Q: What does r2SCAN meta-GGA give for B1 Ni6 Si2 in P-62m, #189?
A: The density is 7.73 g/cm³, the energy above competing phases is -16 meV/atom, the cohesive energy is 5.29 eV/atom and the states at Fermi level is 0.41 per eV per atom.

Q: What does r2SCAN+rVV10 give for Ba1 Bi1 Cd2 Ge1 Na1 in P2_1/m, #11?
A: The net moment is 0.00 μB/atom.

Task: estimate the r2SCAN+U+rVV10 result for Bi2 Ni2 O5 in I4/mmm, #139.
Answer: volume 13.7 Å³/atom

Task: estimate the HSE06 hybrid DFT result for Al1 La1 Mn3 N4 in I4_1/a, #88.
Answer: computed least direct gap 0.99 eV and density 5.71 g/cm³

Task: estimate the r2SCAN meta-GGA result for Cu1 Mg1 Zn3 in Cm, #8.
Answer: energy of formation -0.13 eV/atom

Task: estimate the r2SCAN meta-GGA result for Pb7C2 in C2/m.
Answer: volume 27.0 Å³/atom

Q: What does r2SCAN meta-GGA give for SrAu5Al2As in P4/mmm?
A: The energy of formation is -0.39 eV/atom.

Task: estimate the r2SCAN meta-GGA result for Cu1 Sn1 Ti2 in Cmcm, #63.
Answer: density 6.91 g/cm³, energy above competing phases 56 meV/atom, cohesive energy 4.39 eV/atom and states at Fermi level 0.46 per eV per atom

Task: estimate the HSE06+D3 result for wurtzite CdTe in P63mc.
Answer: bulk modulus in HSE06 46 GPa, shear modulus in HSE06 13 GPa, Young's modulus in HSE06 37 GPa, mean sound speed 1.69 km/s and shear modulus of the softest plane and direction 11.2 GPa
In the lab, CdTe (4-coordinated) shows a bulk modulus of 42 GPa. In the lab, CdTe (F-43m) shows a shear modulus of 14.2 GPa and a Young's modulus of 36.5 GPa (polycrystal, 298 K, hot-pressed Irtran).

Q: What does PBEsol+DMFT at 600 K, paramagnetic give for Cr2 N1 in P-31m, #162?
A: The mass enhancement by DMFT is 2.03, the electronic heat capacity coefficient γ by DMFT, per formula unit is 20.8 mJ/(mol K²), the instantaneous local moment by DMFT is 2.24 μB, the lasting local moment by DMFT is 0.89 μB and the paramagnet's gap by DMFT is 0.0 eV.
Measurements on Cr2 N1 (P-31m) find a band gap of 0 eV (metallic, no gap).

Task: estimate the r2SCAN+U result for Cu1 F7 Na1 V1 in C2/c, #15.
Answer: density 3.17 g/cm³ and energy above competing phases 4 meV/atom

Task: estimate the r2SCAN+rVV10 result for Cr4 P3 Sb2 in Pmn2_1, #31.
Answer: energy of formation -0.38 eV/atom

Q: What does r2SCAN meta-GGA give for Ba5 P3 Zr2 in P-1, #2 (remark: the magnetic order is undecided)?
A: The net moment is 0.05 μB/atom.

Q: What does r2SCAN+DMFT at 600 K with a fixed double counting, paramagnetic give for Mn1 N1 Ti1 in P4/mmm, #123 (double counting: fixed, bands: r2scan, kelvin: 600)?
A: The paramagnet's gap by DMFT is 0.0 eV, the paramagnet's largest lasting local moment along one axis by DMFT is 1.47 μB and the largest instantaneous local moment along one axis by DMFT is 2.45 μB.

Q: What does r2SCAN meta-GGA give for Be3 Mo1 N4 Zn1 in R3m, #160?
A: The density is 5.36 g/cm³, the energy above competing phases is 59 meV/atom and the cohesive energy is 5.02 eV/atom.

Task: estimate the HSE06 hybrid DFT result for Mg5 Ni1 O8 Pd1 in Immm, #71.
Answer: net moment 0.00 μB/atom